{"formula": "AgCuZnSiTe4", "sg": "No. 82", "xc": "r2SCAN with spin-orbit coupling", "r²SCAN linear spin-splitting constant α_CBM [eV Å]": 0.12, "relative weight of the Rashba component in the r2SCAN conduction-band-edge spin texture [%]": 0.00, "r²SCAN single-axis weight of the spin polarisation at the bottom of the conduction band [%]": 50, "overall uniaxial spin fraction at the conduction band minimum in r²SCAN [%]": 50, "valley splitting Δ_v of the valence band edge at the r²SCAN level [meV]": 0.000}